Calculated properties

compound	space group	system	theory	result
GaAl4Sb5	Imm2	neutral Ga-on-Al antisite (site 1 of 2), 30-atom cell, from the pure elements	r²SCAN	formation energy 0.06 eV
InGa4Sb5	R3m	(11-20) surface, 6.7 Å film	GGA-PBEsol	electron affinity χ 4.34 eV
LuGa3	Pm-3m	-	GGA-PBEsol	DOS within ~0.2 eV of E_F 0.384 states/eV per atom; average v_F 7.899 10⁵ m/s
FeRbS2	C2/c, no. 15	(001) surface plane, 9.5 Å slab	PET-OMat-S (machine-learned potential)	γ_surf 0.39 J/m^2